Simulation summary

| formula | symmetry | method | result |
|---|---|---|---|
| C8H20N2O9 | C2/c | r2SCAN+rVV10 | number of electrons in occupied 2p states per C atom 2.5; occupied C 2p band center relative to the valence band maximum -4.96 eV; number of electrons in occupied 1s states per H atom 0.6; occupied H 1s band center relative to the valence band maximum -5.61 eV; number of electrons in occupied 2p states per O atom 4.7; occupied O 2p band center relative to the valence band maximum -3.42 eV |
| NH4H2PO2 | Cmme | r2SCAN+rVV10 | number of electrons in occupied 2p states per O atom 5.0; occupied O 2p band center relative to the valence band maximum -2.05 eV |
| CaGe(PO4)2 | C2/c | r2SCAN meta-GGA | number of electrons in occupied 4s states per Ge atom 0.6; occupied Ge 4s band center relative to the valence band maximum -9.65 eV; number of electrons in occupied 4p states per Ge atom 1.0; occupied Ge 4p band center relative to the valence band maximum -6.64 eV; number of electrons in occupied 3p states per P atom 1.1; occupied P 3p band center relative to the valence band maximum -5.23 eV |
| Bi3La8SeTe4 | R-3m | r2SCAN+rVV10 | number of electrons in occupied 5d states per La atom 2.1; number of electrons in occupied 4f states per La atom 0.2; band center ε_4f − EF of occupied La states -1.96 eV; number of electrons in occupied 6s states per Bi atom 1.5; band center ε_6s − EF of occupied Bi states -10.94 eV; number of electrons in occupied 6p states per Bi atom 3.6 |
| AsPdY | P6_3mc | r2SCAN meta-GGA | number of electrons in occupied 4p states per As atom 3.9; band center ε_4p − EF of occupied As states -4.15 eV |
| BaCoTeO5 | C2/c | r2SCAN+U | number of electrons in occupied 5p states per Te atom 1.2; occupied Te 5p band center relative to the valence band maximum -6.03 eV; number of electrons in occupied 2p states per O atom 5.2; occupied O 2p band center relative to the valence band maximum -2.85 eV |
| Al2ScZn | Cmcm | r2SCAN meta-GGA | number of electrons in occupied 3d states per Sc atom 2.2; band center ε_3d − EF of occupied Sc states -1.86 eV; number of electrons in occupied 3d states per Zn atom 9.9; band center ε_3d − EF of occupied Zn states -7.56 eV; number of electrons in occupied 3p states per Al atom 2.5; band center ε_3p − EF of occupied Al states -3.35 eV |
| CdP2Rb2Zn | P-6m2 | r2SCAN+rVV10 | number of electrons in occupied 4p states per Rb atom 6.0; occupied Rb 4p band center relative to the valence band maximum -12.16 eV; number of electrons in occupied 4d states per Cd atom 9.9; occupied Cd 4d band center relative to the valence band maximum -8.97 eV; number of electrons in occupied 3d states per Zn atom 10; occupied Zn 3d band center relative to the valence band maximum -7.42 eV |
| C12H13BF2O4 | P-1 | r2SCAN+rVV10 | number of electrons in occupied 2p states per C atom 2.7; occupied C 2p band center relative to the valence band maximum -5.10 eV; number of electrons in occupied 1s states per H atom 0.7; occupied H 1s band center relative to the valence band maximum -5.50 eV; number of electrons in occupied 2p states per B atom 0.9; occupied B 2p band center relative to the valence band maximum -7.77 eV |
| Cl6CsFe2Li | P1 | r2SCAN+U+rVV10 | number of electrons in occupied 5p states per Cs atom 6.0; occupied Cs 5p band center relative to the valence band maximum -7.01 eV; number of electrons in occupied 3d states per Fe atom 6.2; occupied Fe 3d band center relative to the valence band maximum -3.59 eV; number of electrons in occupied 3p states per Cl atom 5.7; occupied Cl 3p band center relative to the valence band maximum -2.53 eV |
| BMgO5V2 | Pbam | r2SCAN+U | number of electrons in occupied 3d states per V atom 3.3; occupied V 3d band center relative to the valence band maximum -2.22 eV; number of electrons in occupied 2p states per B atom 1.0; occupied B 2p band center relative to the valence band maximum -7.58 eV; number of electrons in occupied 2p states per O atom 5.1; occupied O 2p band center relative to the valence band maximum -5.62 eV |
| Hf2Ti | Pnma | r2SCAN meta-GGA | number of electrons in occupied 5d states per Hf atom 3.1; band center ε_5d − EF of occupied Hf states -1.81 eV; number of electrons in occupied 3d states per Ti atom 2.9; band center ε_3d − EF of occupied Ti states -1.37 eV |
| NiIrIn2 | P4/mmm | r2SCAN meta-GGA | number of electrons in occupied 3d states per Ni atom 9.0; band center ε_3d − EF of occupied Ni states -1.82 eV; number of electrons in occupied 5d states per Ir atom 8.2; band center ε_5d − EF of occupied Ir states -2.79 eV; number of electrons in occupied 5s states per In atom 1.0; band center ε_5s − EF of occupied In states -7.09 eV |
| C24H32CuN8O4S2 | P-1 | r2SCAN+rVV10 | number of electrons in occupied 2p states per N atom 3.5; occupied N 2p band center relative to the valence band maximum -4.70 eV; number of electrons in occupied 1s states per H atom 0.7; occupied H 1s band center relative to the valence band maximum -5.60 eV; number of electrons in occupied 3d states per Cu atom 9.2; occupied Cu 3d band center relative to the valence band maximum -2.05 eV |
| YNiSi3 | I4mm | r2SCAN meta-GGA | number of electrons in occupied 4d states per Y atom 2.3; band center ε_4d − EF of occupied Y states -3.78 eV; number of electrons in occupied 3d states per Ni atom 8.9; band center ε_3d − EF of occupied Ni states -3.25 eV; number of electrons in occupied 3p states per Si atom 2.8; band center ε_3p − EF of occupied Si states -4.60 eV |
| Pb2FeIrO8 | Cmmm | r2SCAN meta-GGA | number of electrons in occupied 5d states per Ir atom 6.3; band center ε_5d − EF of occupied Ir states -4.34 eV; number of electrons in occupied 2p states per O atom 4.9; band center ε_2p − EF of occupied O states -3.69 eV |
| Cd[B(OH)4]2·2H2O | P2/c | r2SCAN+rVV10 | number of electrons in occupied 2p states per O atom 5.0; occupied O 2p band center relative to the valence band maximum -2.96 eV |
| LaNi8P2 | C2/m | r2SCAN meta-GGA | number of electrons in occupied 3p states per P atom 3.8; band center ε_3p − EF of occupied P states -5.47 eV |
| Ge2La3Sc | Immm | r2SCAN meta-GGA | number of electrons in occupied 4s states per Ge atom 1.4; band center ε_4s − EF of occupied Ge states -7.90 eV; number of electrons in occupied 4p states per Ge atom 3.1; band center ε_4p − EF of occupied Ge states -1.74 eV |
| InLuO3 | P6_3cm | r2SCAN meta-GGA | number of electrons in occupied 5p states per In atom 0.7; occupied In 5p band center relative to the valence band maximum -3.19 eV; number of electrons in occupied 2p states per O atom 4.9; occupied O 2p band center relative to the valence band maximum -2.03 eV |
| BiFe2PaO8 | I-4m2 | r2SCAN+U | number of electrons in occupied 6d states per Pa atom 1.5; band center ε_6d − EF of occupied Pa states -3.65 eV; number of electrons in occupied 5f states per Pa atom 1.4; band center ε_5f − EF of occupied Pa states -2.31 eV; number of electrons in occupied 2p states per O atom 4.9; band center ε_2p − EF of occupied O states -2.64 eV |
| Bi2RhTi4 | I4/mcm | r2SCAN meta-GGA | number of electrons in occupied 6p states per Bi atom 3.8; band center ε_6p − EF of occupied Bi states -3.03 eV |
| F3FrZn | Pm-3m | r2SCAN meta-GGA | number of electrons in occupied 3d states per Zn atom 10; occupied Zn 3d band center relative to the valence band maximum -3.52 eV; number of electrons in occupied 2p states per F atom 5.8; occupied F 2p band center relative to the valence band maximum -1.76 eV |
| K3Sr2PaS6 | C2/m | r2SCAN+rVV10 | number of electrons in occupied 3p states per K atom 6.0; occupied K 3p band center relative to the valence band maximum -12.47 eV; number of electrons in occupied 6d states per Pa atom 2.8; number of electrons in occupied 5f states per Pa atom 1.6; occupied Pa 5f band center relative to the valence band maximum -0.64 eV; number of electrons in occupied 3p states per S atom 5.0 |